Calculated properties

## slab model of the orthorhombic Pca21 ZrO2 (111) surface (free-standing, 5 cation layers), peroxide-type oxygen adsorption on both sides, 1 O per side per 46 Å² cell, polar c-axis
r2SCAN+rVV10 results
remark: not checked against measurements; it may have no barrier to the lower form; only metastable
interplanar spacing of cation planes 1 and 2, indexed from the surface the polarization points toward: 3.004 Å
interplanar spacing of cation planes 2 and 3, indexed from the surface the polarization points toward: 2.984 Å
interplanar spacing of cation planes 3 and 4, indexed from the surface the polarization points toward: 2.987 Å
interplanar spacing of cation planes 4 and 5, indexed from the surface the polarization points toward: 3.003 Å

## vacuum-separated HfO2 (111) slab containing 5 cation layers and constructed from the monoclinic structure (space group P21/c), pristine surface, (2×1) cell
r2SCAN+rVV10 results
remark: not checked against measurements
cation interlayer distance d_1,2, counted from the surface and averaged over the two sides of the slab: 2.803 Å
cation interlayer distance d_2,3, counted from the surface and averaged over the two sides of the slab: 2.816 Å

## slab model of the orthorhombic Pca21 Hf0.5Zr0.5O2 (111) surface (free-standing, 5 cation layers), polar axis along [001], Hf and Zr ordered in alternate layers, 1×2 supercell, F⁻ adsorbates (positive face) paired with substitutional F_O (negative face), 1 of each per 91 Å²
r2SCAN+rVV10 results
remark: not checked against measurements
interplanar spacing of cation planes 1 and 2, indexed from the surface the polarization points toward: 2.956 Å
interplanar spacing of cation planes 2 and 3, indexed from the surface the polarization points toward: 2.953 Å
interplanar spacing of cation planes 3 and 4, indexed from the surface the polarization points toward: 2.956 Å
interplanar spacing of cation planes 4 and 5, indexed from the surface the polarization points toward: 2.943 Å